According to r2SCAN+U, FeBaKO3 (space group Cmce, orthorhombic) has a magnetic moment per atom of 0.00 μB per atom.

At the r2SCAN level, MoNb (space group Cmmm, orthorhombic) shows a G of 71 GPa and a Young's modulus of elasticity of 192 GPa.

According to r2SCAN+rVV10, the (001) surface of Na2SrNb2O7 (space group I4/mmm) has an ionization energy of 5.36 eV.

At the r2SCAN level, Fe32Ge16Si16N (space group Immm, orthorhombic) (non-spin-polarized) shows a ρ_calc of 8.01 g/cm3, a cohesion energy of 4.39 eV per atom and a density of states at the Fermi energy of 0.216 per eV per atom.

According to r2SCAN, Ga2MnF6 (space group Pnma, orthorhombic) has a formation enthalpy of -2.61 eV per atom.

According to r2SCAN, IrCsO4 (space group I41/a, tetragonal) has a formation enthalpy of -0.93 eV per atom.

At the r2SCAN level, Zr3HfN2 (space group Amm2, orthorhombic) shows a calculated VBM–CBM gap of 0.00 eV.

At the r2SCAN+U+rVV10 level, the (100) surface of CuSr2F6 (space group Cmce, orthorhombic) shows an ionization energy of 7.95 eV.

According to r2SCAN, the (10-10) surface of Al6Ga2Co (space group P-62m, hexagonal) has a DFT-r2SCAN adsorption energy of atomic fluorine of -2.164 eV.

According to DD-r2SCANH, grossite calcium dialuminate has a bandgap difference (lowest direct − fundamental, DD-r2SCANH) of 0.00 eV.

At the r2SCAN level, the (211) surface of Al3Si (space group Pm-3m) shows an E_surf of 0.80 J/m².

At the r2SCAN+U level, Ti2PbSrO6 (space group Amm2, orthorhombic) shows a formation enthalpy of -3.00 eV per atom.